DFT results

At the PBE level, the neutral point defect Vac_Ge in beta-germanium nitride (periodic cell with 28 atoms) shows a mean outward displacement of first-shell atoms from the defect site of 0.024 Å and a largest atomic shift in the host crystal of 0.358 Å.